{"compound": "O vacancy with added 2 H near the interface of SiO2 on the polar faces of 4H-SiC", "system": "0.7 Å into the amorphous SiO2 from interface 2, the C face, (000-1), of 4H-SiC against SiO2", "method": "HSE06", "remark": "one site in one model; one charge is only metastable; the passivant doesn't stay bonded at the defect; its depth differs with its charge; this method missed its lab check", "transition level above valence band of 4H-SiC (+2/0) [eV]": -0.59, "transition level above valence band of 4H-SiC (+1/0) [eV]": -2.85}